Crystal	Symmetry	Theory	Remark	E_mix (ref. RbNa2H3 and RbLi2H3, both Immm) [meV/atom]
Li3NaRb2H6	C2	r²SCAN	doubtful: the cell and its end members may not have kept one structure	11.07